Relaxed structures from a DFT study of the etch step (*NH)2(*O)Si(OH) + HCl(g) → (*NH)(*O)SiCl(OH) + *NH2 (HCl breaking the Si-N back bond) on amorphous Si2N2O with 1.7 NH2, 3.4 OH and 3.4 NH per nm²

They can include metastable forms, forms that only their symmetry keeps from distorting, and reference structures, such as a clean host or a free molecule. Many lattices were held, and may come from another functional. Learned potentials proposed many of the starting structures, and made any amorphous part.

A slab (1 Cl, 25 H, 38 N, 18 O and 35 Si atoms), relaxed in r2SCAN+rVV10 with the first 43 atoms held:
117
Lattice="10.922 0 0 0.0679 10.7905 0 0 0 27.5" pbc="T T F"
H 0.708 9.594 6
H 10.115 7.177 6.79
N 0.896 10.101 6.853
H 7.609 5.787 6.981
H 4.85 7.588 7.139
H 3.106 3.447 7.18
H 0.412 4.178 7.151
H 6.426 8.573 7.28
H 3.903 5.499 7.486
H 7.761 3.693 7.649
O 9.733 1.228 7.785
H 4.053 0.94 7.923
N 7.094 8.241 7.956
Si 10.594 10.637 7.956
N 2.712 3.195 8.079
Si 4.576 6.609 8.206
Si 7.427 6.565 8.23
Si 10.137 7.73 8.165
N 9.49 9.339 8.226
N 7.232 0.273 8.261
Si 1.631 9.395 8.302
H 3.095 9.39 8.338
N 7.762 3.069 8.437
Si 1.142 3.917 8.402
H 6.286 0.528 8.525
Si 8.35 1.501 8.583
N 0.922 7.84 8.628
Si 3.59 1.934 8.909
Si 7.85 9.495 8.861
N 6.018 6.035 9.082
N 8.939 6.819 9.06
N 0.775 10.541 9.269
N 3.588 7.161 9.469
O 0.424 2.97 9.571
N 1.164 5.246 9.554
Si 1.85 6.815 9.665
O 4.874 2.335 9.835
O 2.588 1.441 10.069
Si 8.107 3.356 10.133
N 8.503 1.684 10.305
N 9.365 4.446 10.44
Si 9.002 6.091 10.548
Si 0.161 4.258 10.594
Si 1.453 0.444 10.61
N 7.658 9.655 10.615
Si 6.16 5.466 10.727
N 6.687 3.828 10.954
Si 3.833 7.179 11.188
Si 7.778 0.531 11.253
Si 5.572 2.563 11.284
O 10.338 6.603 11.289
N 2.103 7.257 11.347
O 2.447 10.038 11.273
N 7.52 6.305 11.385
O 4.792 5.888 11.497
N 0.425 1.045 11.884
N 6.272 1.105 11.955
O 4.395 8.378 12.137
Si 1.796 8.781 12.064
N 0.126 9.104 12.059
O 4.616 3.36 12.313
N 0.409 4.017 12.327
Si 7.967 9.211 12.331
Si 10.42 7.639 12.55
N 8.804 10.729 12.54
Si 10.474 10.611 12.688
Si 0.812 2.415 12.881
Si 7.989 6.406 13.028
N 8.819 7.905 12.97
N 2.446 2.233 13.308
Si 5.933 0.181 13.434
N 6.644 9.346 13.434
Si 3.652 3.391 13.581
Si 10.736 5.073 13.715
N 0.36 6.742 13.7
N 2.303 8.683 13.713
Si 3.978 8.982 13.653
N 4.323 10.695 13.741
N 8.97 5.153 13.765
O 3.155 4.835 14.087
O 10.9 2.141 14.285
N 6.853 6.457 14.282
O 10.767 10.458 14.297
Si 3.237 1.124 14.384
O 6.617 1.068 14.658
Si 6.437 8.108 14.718
Si 1.365 7.68 14.777
N 4.353 2.449 14.876
N 4.763 8.222 14.944
Si 7.745 5.139 15.049
O 6.814 3.774 15.11
N 0.606 4.572 15.149
Si 0.33 0.865 15.259
Si 5.991 2.403 15.308
H 4.228 7.482 15.399
N 2.039 0.666 15.49
Si 2.235 5.025 15.462
H 0.272 3.749 15.629
H 10.762 9.09 15.581
N 2.354 6.688 15.779
O 0.493 8.46 15.914
O 7.326 8.536 16.017
H 2.31 10.752 16.192
H 3.236 3.326 16.4
N 8.291 5.523 16.603
H 9.161 6.046 16.627
H 7.611 7.798 16.574
O 10.574 0.821 16.691
O 2.832 4.155 16.701
H 2.199 6.926 16.755
H 9.92 1.438 17.098
N 6.111 2.072 17.089
H 5.918 1.093 17.302
H 8.364 4.755 17.276
H 7.136 2.279 17.477
H 5.483 2.645 17.653
Cl 8.754 2.702 18.14
